At the r²SCAN level, an O vacancy defect next to a La vacancy defect in hexagonal La₂O₃ (in its lowest form at each charge) (remark: the pair may not be bound; its two charges lie on unlike sites or axes; one charge would lose its carrier to a band; not checked against measurements) shows a (-3/-2) defect level above the top of the valence band of 4.36 eV, a linear pressure coefficient of ε(-2/-3) − E_VBM of 50 meV/GPa and a rate of change with pressure of E_C − E_T for the (-2/-3) level of -48 meV/GPa.
According to r2SCAN with HSE06 band edges, a C-for-Zr substitution in ordered Hf₀.₅Zr₀.₅O₂ (P2₁, #4) (an ordered alloy) (remark: the host's gap may be too narrow) has a (-3/-2) defect level above the top of the valence band of 4.77 eV and a (-3/-2) defect level below the bottom of the conduction band of 0.94 eV.